Ti2CS2 (I4/mmm) (at a pressure of 6 GPa) was studied in LDA (remark: doubtful), where its density of states within about 0.2 eV of the Fermi level equals 0.294 states/eV per atom.
Within MACE-MPA-0 (machine-learned potential), AgLiTaNbO6 (R3) is found to have a shear modulus (Hill average) of 49.62 GPa, a Young's modulus (Hill average) of 128.1 GPa, an elastic constant C11 of 180.6 GPa, an elastic constant C12 of 61.88 GPa, an elastic constant C13 of 63.16 GPa and an elastic constant C33 of 179.5 GPa.